Computed values

With GFN1-xTB (tight binding), we obtain for Ga$_{2}$Al$_{2}$As$_{3}$Bi (Pm) (-0.5% uniaxial strain along [100]) a volume of 26 Å³/atom. With r²SCAN, we obtain for SnSi$_{2}$ (I$\bar{4}$m2) (+1.6% biaxial strain in the (110) plane, other dimensions held) an energy relative to the unstrained cell of 6.439 meV/atom and a mean in-plane stress, positive in tension of 2.538 GPa. With MS2, we obtain for AlBNSb (P$\bar{6}$m2) a computed band gap of 0.0 eV. Calculations on TaWMo$_{4}$P$_{6}$ (Pmm2) (-0.8% biaxial strain in the (010) plane) with GGA-PBEsol yield a density of states within about 0.4 eV of the Fermi level of 0.392 states/eV per atom, an energy relative to the unstrained cell of 2.265 meV/atom and a mean in-plane stress, positive in tension of -3.137 GPa.